Computed values

Task: estimate the HSE06 + SOC result for p-type carriers in BaAsSe2 in C2.
Answer: peak thermoelectric power factor per relaxation time at 300 K 28 ×10¹⁰ W/(m K² s), peak thermoelectric power factor per relaxation time at 600 K 44 ×10¹⁰ W/(m K² s) and peak thermoelectric power factor per relaxation time at 900 K 47 ×10¹⁰ W/(m K² s)

Task: estimate the HSE06 + SOC result for p-type carriers in Y5La11O24 in C2.
Answer: peak thermoelectric power factor per relaxation time at 300 K 3.6 ×10¹⁰ W/(m K² s), peak thermoelectric power factor per relaxation time at 600 K 5.7 ×10¹⁰ W/(m K² s) and peak thermoelectric power factor per relaxation time at 900 K 6.9 ×10¹⁰ W/(m K² s)

Q: What does r2SCAN + SOC give for p-type carriers in MgSrBaAsP in Cmc2_1?
A: The maximum power factor divided by relaxation time at 300 K with a Seebeck coefficient magnitude of at least 100 μV/K is 6.9 ×10¹⁰ W/(m K² s).

Q: What does HSE06 + SOC give for electrons in Al2Te5 in C2/m?
A: The maximum power factor divided by relaxation time at 300 K with a Seebeck coefficient magnitude of at least 100 μV/K is 4.9 ×10¹⁰ W/(m K² s) and the maximum power factor divided by relaxation time at 600 K with a Seebeck coefficient magnitude of at least 100 μV/K is 18 ×10¹⁰ W/(m K² s).

Task: estimate the r2SCAN + SOC result for p-type carriers in RhLaC2 in P4_1 (remark: The undoped crystal's own electrons and holes change the coefficient by 10 μV/K or more up to 10²⁰ per cm³ at 300 K, up to 10²⁰ at 600 K and up to 10²¹ at 900 K, and the second set's often at heavier doping and lower temperature too. Those values hang on the gap, and on giving electrons and holes the same relaxation time. r2SCAN can close a real gap. HSE06 gives these bands a gap of 0.19 eV).
Answer: maximum power factor divided by relaxation time at 600 K with a Seebeck coefficient magnitude of at least 100 μV/K 19 ×10¹⁰ W/(m K² s)

Task: estimate the HSE06 + SOC result for mobile electrons in NbCu3Se2S2 in Cmm2.
Answer: peak thermoelectric power factor per relaxation time at 300 K 14 ×10¹⁰ W/(m K² s), peak thermoelectric power factor per relaxation time at 600 K 33 ×10¹⁰ W/(m K² s) and peak thermoelectric power factor per relaxation time at 900 K 44 ×10¹⁰ W/(m K² s)

Task: estimate the HSE06 + SOC result for mobile electrons in Hg2CuBS4 in I-4.
Answer: maximum power factor divided by relaxation time at 300 K with a Seebeck coefficient magnitude of at least 100 μV/K 1.7 ×10¹⁰ W/(m K² s) and maximum power factor divided by relaxation time at 600 K with a Seebeck coefficient magnitude of at least 100 μV/K 4.7 ×10¹⁰ W/(m K² s)

Q: What does HSE06 + SOC give for p-type carriers in BaZnBO3F in P-6?
A: The peak thermoelectric power factor per relaxation time at 300 K is 16 ×10¹⁰ W/(m K² s), the peak thermoelectric power factor per relaxation time at 600 K is 32 ×10¹⁰ W/(m K² s) and the peak thermoelectric power factor per relaxation time at 900 K is 36 ×10¹⁰ W/(m K² s).

Q: What does r2SCAN + SOC give for p-type carriers in Mg2Cu3SbO6 in R-3c (remark: The undoped crystal's own electrons and holes change the coefficient by 10 μV/K or more up to 10¹⁸ per cm³ at 900 K, and the second set's often at heavier doping and lower temperature too. Those values hang on the gap, and on giving electrons and holes the same relaxation time. r2SCAN usually makes a gap too narrow. HSE06 gives these bands a gap of 2.50 eV)?
A: The peak thermoelectric power factor per relaxation time at 300 K is 38 ×10¹⁰ W/(m K² s), the peak thermoelectric power factor per relaxation time at 600 K is 62 ×10¹⁰ W/(m K² s) and the peak thermoelectric power factor per relaxation time at 900 K is 72 ×10¹⁰ W/(m K² s).

Q: What does HSE06 + SOC give for p-type carriers in Pt2HfMgSb2 in I-42d?
A: The maximum power factor divided by relaxation time at 300 K with a Seebeck coefficient magnitude of at least 100 μV/K is 2.3 ×10¹⁰ W/(m K² s), the maximum power factor divided by relaxation time at 600 K with a Seebeck coefficient magnitude of at least 100 μV/K is 13 ×10¹⁰ W/(m K² s) and the maximum power factor divided by relaxation time at 900 K with a Seebeck coefficient magnitude of at least 100 μV/K is 27 ×10¹⁰ W/(m K² s).

Task: estimate the r2SCAN + SOC result for holes in Al2SiSe in I-42d.
Answer: peak thermoelectric power factor per relaxation time at 300 K 30 ×10¹⁰ W/(m K² s), peak thermoelectric power factor per relaxation time at 600 K 65 ×10¹⁰ W/(m K² s) and peak thermoelectric power factor per relaxation time at 900 K 88 ×10¹⁰ W/(m K² s)

Task: estimate the r2SCAN + SOC result for electrons in Y2RhSbO7 in Imma.
Answer: peak thermoelectric power factor per relaxation time at 300 K 6.6 ×10¹⁰ W/(m K² s), peak thermoelectric power factor per relaxation time at 600 K 16 ×10¹⁰ W/(m K² s) and peak thermoelectric power factor per relaxation time at 900 K 23 ×10¹⁰ W/(m K² s)

Q: What does HSE06 + SOC give for mobile electrons in AlIn2As3 in I-4m2?
A: The peak thermoelectric power factor per relaxation time at 300 K is 1.0 ×10¹⁰ W/(m K² s), the peak thermoelectric power factor per relaxation time at 600 K is 2.8 ×10¹⁰ W/(m K² s) and the peak thermoelectric power factor per relaxation time at 900 K is 6.8 ×10¹⁰ W/(m K² s).

Task: estimate the HSE06 + SOC result for p-type carriers in AlBa2SbO6 in Fm-3m.
Answer: peak thermoelectric power factor per relaxation time at 300 K 33 ×10¹⁰ W/(m K² s), peak thermoelectric power factor per relaxation time at 600 K 60 ×10¹⁰ W/(m K² s) and peak thermoelectric power factor per relaxation time at 900 K 76 ×10¹⁰ W/(m K² s)

Task: estimate the HSE06 + SOC result for mobile electrons in V2BaO6 in C2/m (remark: The electrons are so heavy that they may hop rather than move in bands, which the calculation assumes).
Answer: peak thermoelectric power factor per relaxation time at 300 K 18 ×10¹⁰ W/(m K² s), peak thermoelectric power factor per relaxation time at 600 K 22 ×10¹⁰ W/(m K² s) and peak thermoelectric power factor per relaxation time at 900 K 21 ×10¹⁰ W/(m K² s)

Task: estimate the HSE06 + SOC result for mobile electrons in Bi2YLi3 in P-3m1.
Answer: peak thermoelectric power factor per relaxation time at 300 K 10 ×10¹⁰ W/(m K² s), peak thermoelectric power factor per relaxation time at 600 K 31 ×10¹⁰ W/(m K² s) and peak thermoelectric power factor per relaxation time at 900 K 52 ×10¹⁰ W/(m K² s)